Computed values

r2SCAN+D4 predicts that a neutral vacancy on the P sublattice (V_P) in B4P2AsSb in P-4m2 (32-atom simulation cell) (remark: doubtful: the cell, or its vacuum, may be too small for this result) has a theoretical widest band gap in the vicinity of the Fermi level of 0.924 eV.
HISS predicts that CuGeF6 in P-1 (remark: doubtful) has a theoretical widest band gap in the vicinity of the Fermi level of 6.037 eV.